DFT results

SnO₂(110) grown on BeS(110)
functional: r2SCAN+rVV10
work of separation: 0.654 J/m²
shortest distance across: 1.59 Å
interface dipole: -0.0120 eV